- β-TeO$_{3}$(01$\bar{1}$2) covered by tetragonal SnO$_{2}$(100), lattice match 2: r2SCAN+rVV10 with HSE06 band edges E$_{v}$(film) - E$_{v}$(substrate) 0.231 eV, E$_{c}$(film) - E$_{c}$(substrate) -0.0626 eV
- hexagonal TiB$_{2}$(0001)/orthorhombic BiTi$_{8}$O$_{7}$(010) interface: r2SCAN+rVV10 ideal work of separation 3.68 J m-2, shortest nearest-neighbour distance across the interface 2.30 Å, ΔΦ (film relative to the substrate) 3.10 eV
- Fm-3m NaBr(110) on Pmc21 ScAlN2(010) [wurtzite (10-10)]: r2SCAN+rVV10 ideal work of separation 0.984 J m-2, shortest nearest-neighbour distance across the interface 2.32 Å, interface dipole -0.346 eV
- tetragonal Sn(110)/monoclinic HfO$_{2}$(111) interface: r2SCAN+rVV10 shortest nearest-neighbour distance across the interface 2.16 Å, interface dipole 0.290 eV
- Fm-3m KI(100) on P43212 ZnP2(001): r2SCAN+rVV10 ideal work of separation 0.471 J m-2, shortest nearest-neighbour distance across the interface 2.95 Å, interface dipole -1.65 eV
- junction between In$_{0.6875}$Ga$_{0.3125}$As$_{0.5625}$P$_{0.4375}$ and In$_{0.3125}$Al$_{0.6875}$As$_{0.75}$P$_{0.25}$ (substrate: InP(001)): HSE06 with spin–orbit coupling E$_{c}$(second layer) - E$_{c}$(first layer) 0.665 eV, E$_{v}$(first layer) - E$_{v}$(second layer) 0.166 eV, calculated energy gap of the first layer 0.884 eV, calculated energy gap of the second layer 1.72 eV
- junction between BiScO$_{3}$ and K$_{0.5}$Na$_{0.5}$SbO$_{3}$ (substrate: KTaO$_{3}$(001)): a dielectric-dependent hybrid with spin–orbit coupling E$_{v}$(first layer) - E$_{v}$(second layer) 1.06 eV, calculated energy gap of the first layer 3.52 eV, calculated energy gap of the second layer 1.95 eV
- TeO$_{2}$/HfNCl vdW heterojunction: HSE06 with r2SCAN's spin-orbit shift calculated energy gap of the bottom layer 3.37 eV, calculated energy gap of the top layer 3.67 eV
- trigonal HfS$_{2}$(0001) covered by rhombohedral RbPrSe$_{2}$(10$\bar{1}$4): r2SCAN+rVV10 with HSE06 band edges (remark: 4f levels left out) E$_{v}$(film) - E$_{v}$(substrate) 1.35 eV, E$_{c}$(film) - E$_{c}$(substrate) 2.02 eV
- face-centered cubic Au(111)/hexagonal Sr$_{3}$GaN$_{3}$(0001): r2SCAN+rVV10 with HSE06 band edges (remark: this method failed a lab check: a barrier's change between two metals on one substrate) Schottky barrier to the conduction band 0.0222 eV, Schottky barrier to the valence band 1.40 eV
- Al/Al$_{2}$O$_{3}$ interface: DFT-r2SCAN (remark: a learned potential made the glass; this method failed a lab check: effective work function on HfO₂) EWF 3.76 eV
- cubic Si(110) covered by monoclinic Al$_{2}$O$_{3}$(100): r2SCAN+rVV10 with HSE06 band edges E$_{v}$(film) - E$_{v}$(substrate) -2.28 eV, E$_{c}$(film) - E$_{c}$(substrate) 3.24 eV; vs experiment: the interface of Si with Al2O3: valence band offset 3.03 eV (Si's edge is the higher, film, on H-terminated p-Si(100), XPS), conduction band offset 2.11 eV (Al2O3's edge is the higher, film, on Si(100), from measured 3.23 eV barrier less Si gap 1.12 eV, internal photoemission)
- hexagonal InN(0001)A/cubic ZrO$_{2}$(111) interface: r2SCAN+rVV10 ideal work of separation 2.21 J m-2, shortest nearest-neighbour distance across the interface 2.09 Å
- interface between Sn(100) and Ta-terminated Ta$_{2}$AlC(0001): r2SCAN+rVV10 ideal work of separation 3.28 J m-2, adhesion work (no more than twice the surface energy of the metal) 1.19 J m-2, wetting angle 0 degrees, interlayer distance at the interface 2.35 Å
- fcc Cu(111)/trigonal SnSe$_{2}$(0001) interface: r2SCAN+rVV10 (remark: this method failed a lab check: work of separation) ideal work of separation 1.45 J m-2
- Fm-3m Ag(100) on I41/a BaWO4(001): r2SCAN+rVV10 with HSE06 band edges (remark: this method failed a lab check: a barrier's change between two metals on one substrate) Schottky barrier to the conduction band 1.72 eV, Schottky barrier to the valence band 4.50 eV
- 1L-MoSSe (Se side down) on a Tl(0001) electrode: r2SCAN+rVV10 with HSE06 band edges (remark: this method failed a lab check: a barrier's change between two contacts, against spectra) Schottky barrier to the conduction band 0.450 eV, Schottky barrier to the valence band 1.50 eV
- hexagonal WC(10$\bar{1}$0)/hexagonal Ti(10$\bar{1}$0) interface, lattice match 2: r2SCAN+rVV10 ideal work of separation 6.02 J m-2, shortest nearest-neighbour distance across the interface 1.98 Å, ΔΦ (film relative to the substrate) 1.52 eV
- cubic LaPt$_{2}$(110)/α-B$_{6}$O(01$\bar{1}$2) interface, lattice match 2: r2SCAN+rVV10 shortest nearest-neighbour distance across the interface 2.14 Å, interface dipole -1.77 eV
- face-centered cubic Au(111)/cubic GaSb(111)A: r2SCAN+rVV10 with HSE06 band edges (remark: this method failed a lab check: a barrier's change between two metals on one substrate) Schottky barrier to the conduction band 0.474 eV, Schottky barrier to the valence band 0.140 eV; vs experiment: Au on GaSb: Schottky barrier for electrons 0.6 eV (298 K, vacuum-cleaved surface, photoresponse), Schottky barrier for holes 0.1 eV (excess group-V element expected at interface)
- body-centered cubic Na(110)/hexagonal AlN(11$\bar{2}$0) interface: r2SCAN+rVV10 (remark: this method failed a lab check: work of separation) ideal work of separation 0.749 J m-2
- MgTa4N3 (space group P-3): DFT-r2SCAN r²SCAN work of adhesion W$_{ad}$ with GaN(10$\bar{1}$0) 2.02 J m-2, wetting ratio on GaN(10$\bar{1}$0) (r2SCAN) 0.47
- film of Ni$_{2}$Ge on CdS(0001): r2SCAN with HSE06 band edges (remark: this method failed a lab check: a barrier's change between two contacts on one III–V crystal; this method failed a lab check: a barrier's change between two nitrides or other such compounds on Si or Ge) Schottky barrier to the conduction band 0.272 eV, Schottky barrier to the valence band 1.89 eV
- P63/mmc Ti(0001) on R-3c InF3(0001): r2SCAN+rVV10 shortest nearest-neighbour distance across the interface 2.05 Å, interface dipole -1.45 eV